Task: estimate the r2SCAN result for calcium aluminum germanide (CaAl<sub>2</sub>Ge<sub>2</sub>) (P-3m1).
Answer: heat of formation -0.48 eV/atom

Q: What does PBE0 give for BaNdO<sub>4</sub>B (P-62m)?
A: The heat of formation is -3.11 eV/atom.

Q: What does r2SCAN give for Zn<sub>2</sub>Ir<sub>5</sub>SiB<sub>2</sub> (P4/mbm)?
A: The heat of formation is -0.40 eV/atom.

Task: estimate the r2SCAN+rVV10 result for lithium yttrium sulfide (Li<sub>2</sub>YS<sub>2</sub>) (P-3m1).
Answer: heat of formation -1.75 eV/atom

Task: estimate the HSE06 result for chalcopyrite CuGaSe2 (I-42d).
Answer: heat of formation -0.64 eV/atom
When CuGaSe2 (I-42d) is measured, the formation enthalpy is -316.6 kJ/mol.

Task: estimate the r2SCAN+rVV10 result for marcasite FeS<sub>2</sub> (Pnnm).
Answer: heat of formation -0.57 eV/atom
In the lab, it shows a formation enthalpy of -169.4 kJ/mol, or -0.5852 eV/atom (marcasite, 298 K).

Q: What does r2SCAN give for potassium actinium niobium oxide (KAcNb<sub>2</sub>O<sub>6</sub>) (P4/mmm)?
A: The heat of formation is -3.01 eV/atom.

Q: What does r2SCAN give for PbCsSF (Pmn2<sub>1</sub>)?
A: The heat of formation is -1.73 eV/atom.

Task: estimate the r2SCAN result for Ga2Al4Si5P5 (R3m).
Answer: heat of formation -0.40 eV/atom

Task: estimate the r2SCAN result for AsSeI (Pmn2<sub>1</sub>).
Answer: heat of formation -0.12 eV/atom

Q: What does r2SCAN give for radium holmium oxide (Ra<sub>3</sub>Ho<sub>4</sub>O<sub>9</sub>) (R32)?
A: The heat of formation is -3.46 eV/atom.

Task: estimate the r2SCAN+U result for ZnCrMoO4 (Imma).
Answer: heat of formation -2.06 eV/atom